{"compound": "(ZrO2)0.93(HfO2)0.07 glass", "method": "r2SCAN with HSE06's shift", "remark": "a learned potential made the glass", "computed Tauc gap [eV]": 5.05, "refractive index at 633 nm": 2.206}
{"compound": "B0.53Mg0.47O0.742N0.349 glass", "method": "r2SCAN with HSE06's shift", "remark": "a learned potential made the glass", "computed Tauc gap [eV]": 5.29, "refractive index at 633 nm": 1.701}
{"compound": "31Ta2O5·27.8La2O3·41.3SiO2 glass", "method": "r2SCAN with HSE06's shift", "remark": "a learned potential made the glass", "computed Tauc gap [eV]": 5.16, "refractive index at 633 nm": 1.920}
{"compound": "amorphous Ga80Sn10In5W5 oxide", "method": "r2SCAN with HSE06's shift", "remark": "a learned potential made the glass", "computed Tauc gap [eV]": 3.59, "refractive index at 633 nm": 1.952}
{"compound": "amorphous Al38Hf33Mg29 oxide", "method": "r2SCAN with HSE06's shift", "remark": "a learned potential made the glass", "computed Tauc gap [eV]": 5.68, "refractive index at 633 nm": 1.846}
{"compound": "31.5Nb2O5·29.8La2O3·38.7TiO2 glass", "method": "r2SCAN with HSE06's shift", "remark": "a learned potential made the glass", "computed Tauc gap [eV]": 4.34, "refractive index at 633 nm": 2.157}
{"compound": "Ge33Te35Se32 glass", "method": "r2SCAN with HSE06's shift", "remark": "a learned potential made the glass; this method failed a lab check: Tauc gap, between like materials", "computed Tauc gap [eV]": 0.793}
{"compound": "amorphous Hf68Zr17Al10Si5 oxide", "method": "r2SCAN with HSE06's shift", "remark": "a learned potential made the glass", "computed Tauc gap [eV]": 5.32, "refractive index at 633 nm": 2.078}
{"compound": "85.1HfO2·12.3ZrO2·2.6La2O3 glass", "method": "r2SCAN with HSE06's shift", "remark": "a learned potential made the glass", "computed Tauc gap [eV]": 5.36, "refractive index at 633 nm": 2.109}
{"compound": "85.7HfO2·8.6Ta2O5·5.7Al2O3 glass", "method": "r2SCAN with HSE06's shift", "remark": "a learned potential made the glass", "computed Tauc gap [eV]": 5.13, "refractive index at 633 nm": 2.089}
{"compound": "59HfO2·15.6Al2O3·19.7ZrO2·5.8SiO2 glass", "method": "r2SCAN with HSE06's shift", "remark": "a learned potential made the glass", "computed Tauc gap [eV]": 5.46, "refractive index at 633 nm": 1.996}
{"compound": "72.8SiO2·8.7B2O3·13MgO·5.4GeO2 glass", "method": "r2SCAN with HSE06's shift", "remark": "a learned potential made the glass", "computed Tauc gap [eV]": 6.13, "refractive index at 633 nm": 1.501}
{"compound": "Si0.58Al0.15B0.14Sr0.13O0.562N0.776 glass", "method": "r2SCAN with HSE06's shift", "remark": "a learned potential made the glass", "computed Tauc gap [eV]": 4.85, "refractive index at 633 nm": 1.822}
{"compound": "64.7ZrO2·9.8Al2O3·19.7HfO2·5.8Y2O3 glass", "method": "r2SCAN with HSE06's shift", "remark": "a learned potential made the glass", "computed Tauc gap [eV]": 5.28, "refractive index at 633 nm": 2.092}
{"compound": "83.5Al2O3·16.5HfO2 glass", "method": "r2SCAN with HSE06's shift", "remark": "a learned potential made the glass", "computed Tauc gap [eV]": 6.01, "refractive index at 633 nm": 1.724}
{"compound": "47.1La2O3·52.9ZrO2 glass", "method": "r2SCAN with HSE06's shift", "remark": "a learned potential made the glass", "computed Tauc gap [eV]": 5.11, "refractive index at 633 nm": 2.103}
{"compound": "amorphous Zr59Si32Al9 oxide", "method": "r2SCAN with HSE06's shift", "remark": "a learned potential made the glass", "computed Tauc gap [eV]": 5.32, "refractive index at 633 nm": 1.933}
{"compound": "amorphous Ta60Hf21Si19 oxide", "method": "r2SCAN with HSE06's shift", "remark": "a learned potential made the glass", "computed Tauc gap [eV]": 4.91, "refractive index at 633 nm": 1.955}
{"compound": "61ZrO2·39HfO2 glass", "method": "r2SCAN with HSE06's shift", "remark": "a learned potential made the glass", "computed Tauc gap [eV]": 5.18, "refractive index at 633 nm": 2.150}
{"compound": "Al0.44Hf0.24Si0.21Y0.11O1.05N0.45 glass", "method": "r2SCAN with HSE06's shift", "remark": "a learned potential made the glass", "computed Tauc gap [eV]": 4.22, "refractive index at 633 nm": 1.964}
{"compound": "Zr0.93Si0.07O1.24N0.507 glass", "method": "r2SCAN with HSE06's shift", "remark": "a learned potential made the glass", "computed Tauc gap [eV]": 3.47, "refractive index at 633 nm": 2.381}
{"compound": "amorphous Hf62Si38 oxynitride with 50% N", "method": "r2SCAN with HSE06's shift", "remark": "a learned potential made the glass", "computed Tauc gap [eV]": 3.72, "refractive index at 633 nm": 2.196}
{"compound": "38.8HfO2·36.2ZrO2·13.1La2O3·11.9Nb2O5 glass", "method": "r2SCAN with HSE06's shift", "remark": "a learned potential made the glass", "computed Tauc gap [eV]": 4.61, "refractive index at 633 nm": 2.115}
{"compound": "amorphous Sn40Al33In27 oxide", "method": "r2SCAN with HSE06's shift", "remark": "a learned potential made the glass", "computed Tauc gap [eV]": 2.82, "refractive index at 633 nm": 1.966}